an extra Na atom in amorphous HfAl2O5, charge +1, mean over cells' lowest sites by DFT-r2SCAN (remark: this method missed its lab check; a learned potential made the glass) → first-neighbour distance of the Na atom 2.25 Å
ZnO (zinc oxide) in P6_3mc, Na_Zn at a c-type screw threading dislocation, b = [0001], line direction [0001], lowest-energy core found, one defect every 10.4 Å along the line by DFT-r2SCAN → d_NN(Na), bulk, q = -1 2.19 Å, Lowdin charge of Na, bulk defect in charge state -1 0.68 e